Simulation summary

Calculations on MgTi3Ni4 (space group R-3m) with DFT-r2SCAN yield a density of 6.20 g/cm³, an energy above competing phases of 45 meV/atom, a cohesive energy of 4.62 eV/atom and a states at Fermi level of 0.75 per eV per atom.
With DFT-r2SCAN, we obtain for Zr₅CuBi₃ (space group P6₃/mcm) a density of 9.66 g/cm³, an energy above competing phases of -67 meV/atom, a cohesive energy of 4.83 eV/atom and a states at Fermi level of 0.50 per eV per atom.
With DFT-r2SCAN, we obtain for CaRh3Si2 (space group Imma) a density of 7.06 g/cm³, an energy above competing phases of -18 meV/atom, a cohesive energy of 5.61 eV/atom and a states at Fermi level of 0.34 per eV per atom.
Calculations on AgCuIn₂S₄ (space group I4̄) with r²SCAN+rVV10 yield a density of 4.88 g/cm³, an energy above competing phases of 5 meV/atom and a cohesive energy of 3.70 eV/atom.
Calculations on Ca₄PdCu₃ (space group Pmm2) with DFT (LDA) yield a density of 4.39 g/cm³, an energy above competing phases of 18 meV/atom and a states at Fermi level of 0.43 per eV per atom.
With DFT-r2SCAN, we obtain for ScPt₂Cu (space group P4/mmm) a density of 13.75 g/cm³, an energy above competing phases of -41 meV/atom, a cohesive energy of 5.77 eV/atom and a states at Fermi level of 0.16 per eV per atom.
With r²SCAN+U, we obtain for BaMnGaF₇ (space group C2/c) a density of 4.92 g/cm³ and an energy above competing phases of -4 meV/atom.
Calculations on Ca₂Zn₂P₃ (space group C2/m) with DFT-r2SCAN yield a density of 3.64 g/cm³, an energy above competing phases of 14 meV/atom and a cohesive energy of 3.43 eV/atom.
Calculations on InAlN₂ (space group Pna2₁) with DFT-r2SCAN yield a density of 5.55 g/cm³, an energy above competing phases of 14 meV/atom and a cohesive energy of 4.74 eV/atom.
With DFT-r2SCAN, we obtain for BeAlB (space group F4̄3m) a density of 2.56 g/cm³, an energy above competing phases of -31 meV/atom and a states at Fermi level of 0.01 per eV per atom.
Calculations on Ba₁₆Hf₃Ti₁₂SiO₄₈ (space group Cm) (no spin) with DFT-HSE06 yield a density of 6.48 g/cm³.
Calculations on Sr₃Lu₄O₉ (space group R3) with r²SCAN+rVV10 yield a density of 7.57 g/cm³, an energy above competing phases of 64 meV/atom and a cohesive energy of 6.67 eV/atom.
Calculations on Sb₂OSe₂ (space group C2/m) with r²SCAN+D4 yield a density of 5.74 g/cm³ and an energy above competing phases of 6 meV/atom.
With r²SCANh, we obtain for Ag4TiIr3(SO4)8 (space group P-1) a density of 4.99 g/cm³ and an energy above competing phases of 8 meV/atom.
Calculations on In₂Ti₂O₇ (space group C2/m) with DFT-r2SCAN yield a density of 4.82 g/cm³, an energy above competing phases of 33 meV/atom and a cohesive energy of 5.72 eV/atom.
Calculations on RbLiS (space group P4/nmm) with r²SCAN+rVV10 yield a density of 2.99 g/cm³, an energy above competing phases of -43 meV/atom and a cohesive energy of 3.25 eV/atom.
Calculations on CrCoGa₂ (space group Fm3̄m) with DFT-r2SCAN yield a density of 7.99 g/cm³, an energy above competing phases of 51 meV/atom, a cohesive energy of 3.58 eV/atom and a states at Fermi level of 0.26 per eV per atom.
With r²SCAN+rVV10, we obtain for InGaBi2 (space group P4/nmm) a density of 8.68 g/cm³, an energy above competing phases of 57 meV/atom, a cohesive energy of 2.66 eV/atom and a states at Fermi level of 0.29 per eV per atom.
With DFT-r2SCAN, we obtain for hexagonal dysprosium indate a density of 7.74 g/cm³ and an energy above competing phases of 2 meV/atom.
With r²SCAN+rVV10, we obtain for La₂NBr₂ (space group R3̄m) a density of 5.72 g/cm³, an energy above competing phases of 117 meV/atom, a cohesive energy of 5.17 eV/atom and a states at Fermi level of 0.38 per eV per atom.
Calculations on Bi₄MgTe₇ (space group P3̄m1) with r²SCAN+rVV10 yield a density of 7.20 g/cm³, an energy above competing phases of 6 meV/atom and a cohesive energy of 2.83 eV/atom.
Measurements on Mo2BC (Cmcm) find a density of 8.74 g/cm³ (from unit cell). With DFT-PBEsol, we obtain for molybdenum boron carbide (space group Cmcm) a density of 8.76 g/cm³, an energy above competing phases of 52 meV/atom and a states at Fermi level of 0.36 per eV per atom.
With DFT-r2SCAN, we obtain for Sc₄RhCu₃ (space group Im3̄m) a density of 5.83 g/cm³, an energy above competing phases of 12 meV/atom, a cohesive energy of 4.61 eV/atom and a states at Fermi level of 0.65 per eV per atom.
Calculations on Ba4ZrRu3O12 (space group R-3m) with DFT-r2SCAN yield a density of 6.70 g/cm³, an energy above competing phases of -8 meV/atom and a cohesive energy of 5.79 eV/atom.
With r²SCAN+rVV10, we obtain for Nb2Co3Ge (space group P63/mmc) a density of 8.90 g/cm³, an energy above competing phases of 44 meV/atom, a cohesive energy of 5.69 eV/atom and a states at Fermi level of 0.63 per eV per atom.
Measurements on InSbSe3 (α, orthorhombic) find a density of 6.16 g/cm³. With rev-vdW-DF2, we obtain for InSbSe₃ (space group R3m) a density of 5.96 g/cm³ and an energy above competing phases of -10 meV/atom.
Calculations on VBe₁₆Sn₇Ge₈As₃₂ (space group P4̄) with r²SCANh yield a density of 4.98 g/cm³ and an energy above competing phases of 34 meV/atom.
Calculations on Ta₂W₃Mo₄ (space group P3̄m1) with DFT-r2SCAN yield a density of 14.82 g/cm³, an energy above competing phases of -5 meV/atom, a cohesive energy of 7.06 eV/atom and a states at Fermi level of 0.41 per eV per atom.
With DFT-r2SCAN, we obtain for Mo₅₄O (space group P4̄m2) (no spin) a density of 10.11 g/cm³, a cohesive energy of 5.58 eV/atom and a states at Fermi level of 0.58 per eV per atom.
With DFT-r2SCAN, we obtain for NdNi₂Sb₂ (space group P4/nmm) a density of 8.49 g/cm³, an energy above competing phases of -1 meV/atom and a states at Fermi level of 0.41 per eV per atom.
Calculations on LiScBr4 (space group P2/m) with r²SCAN+rVV10 yield a density of 3.87 g/cm³, an energy above competing phases of 12 meV/atom and a cohesive energy of 3.82 eV/atom.
As measured, Sb (R-3m) has a cohesive energy of 2.7 eV per atom (0 K). As measured, Sb (alpha (grey), rhombohedral, R-3m) has a density of 6.68 g/cm³ (298 K). With DFT-r2SCAN, we obtain for Sb (space group Fm-3m) (no spin) a density of 7.44 g/cm³, a cohesive energy of 2.07 eV/atom and a states at Fermi level of 0.683 per eV per atom.